HSE06 on r2SCAN geometries gives an O atom (bonded to 1 In, 1 Ga and 1 Zn at 1.84 to 2.05 Å) in amorphous InGaZnO4 of low density (5.24 g/cm³) (defect-free, quenched sample 6) (remark: such values missed their lab check; a learned potential made the glass) a ¹⁷O quadrupolar coupling constant C_Q of 4.68 MHz.